1. β-Si3N4(0001) functionalized with NH2 at 6.0/nm² and NH at 6.0/nm², band of the antisymmetric deformation of CH3 bonded to Si (6 modes per cell) at the reacting site after the step N-H* + SiMe3Cl → N-SiMe3* + HCl, 1.5 nm² surface cell: rev-vdW-DF2 (remark: such values missed their lab check in r2SCAN+rVV10; the product may have lower forms) harmonic band position averaged over modes with intensities as weights 1411 1/cm
2. amorphous InGaZnO4, Zn atom (bonded to 4 O; to 3 O without the defect; 2.62 Å from the defect) at interstitial H (charge +1; as a hydroxyl; nearest metals Zn at 2.3 Å, Zn at 2.6 Å, Zn at 2.6 Å, Zn at 2.7 Å and Ga at 2.8 Å): LAK on r2SCAN geometries (remark: such values missed their lab check; a learned potential made the glass) QCC C_Q for Zn-67 -29.2 MHz
3. gas-phase reaction Y(allyl)3 → Y(allyl)2 + allyl: CCSD(T)//PBE0-D3(BJ) (remark: not checked against measurements; the program warned about an electronic state) bond dissociation energy at 298 K (as an enthalpy) 311.9 kJ mol⁻¹
4. the reaction CHCHCHCHCHCO* → CCHCHCHCHCO* + H* on Rh(111): RPBE//rev-vdW-DF2 forward activation barrier from the adsorbed reactant 0.37 eV
5. alpha-Al2O3 (R-3c), Hf on Al's site, charge -1, atom: Al with 3 O at 1.81 Å, 2.7 Å from the defect: PBEsol ΔSCF on r2SCAN geometries (remark: such values missed their lab check, which had only other elements) Al 2p core-level binding energy shift from the defect-free crystal -1.84 eV
6. amorphous InGaZnO_x (In/Ga/Zn molar ratio 1/4/1), O atom (bonded to 2 In, 1 Ga and 1 Zn; 3.63 Å from the defect) at an O vacancy (charge +2; the missing O was bonded to 2 In and 1 Ga; nearest metals Ga at 2.2 Å, In at 2.5 Å, In at 2.6 Å, Ga at 3.1 Å and In at 3.4 Å): r²SCAN (remark: not checked against measurements; a learned potential made the glass; without the cell's charged background, about 0.2 eV higher per unit of positive charge; with the core hole its sign may differ) O 1s binding energy shift in the initial-state approximation, relative to the O mean in the pristine film 0.32 eV, change in the atom's initial-state O 1s binding energy on introducing the defect 0.09 eV
7. 3C-carborundum, Ca_Si, q = -1, S = 1/2, n_def = 1 × 10²⁰ cm⁻³, no scattering by free electrons or holes: PBEsol (partly with r2SCAN force constants) + T-matrix and Boltzmann transport (remark: the same calculation in r2SCAN missed its lab check on dopants that give free carriers; leaves out scattering by the defect's spin or reorientation; may not be converged in the phonon mesh; from a small supercell, whose images affect the defect strongly; sensitive to a small gap between the defect's levels) κL (300 K, defect mass perturbation only) 407 W/m-K
8. gas-phase unimolecular decomposition of the GeH3(NCO) cation to the GeH3 cation and neutral NCO: ωB97M-V//ωB97X-D3(BJ) (remark: not checked against measurements) E_diss at 0 K 1.65 eV